Computed values

Calculations on the gas-phase dissociative ionization e⁻ + BH2(CF3) → BH2⁺ + CF3 + 2 e⁻ with PBE0-D3(BJ)//ωB97X-D3(BJ) (remark: not checked against measurements) yield a thermochemical threshold energy at 0 K of 12.65 eV.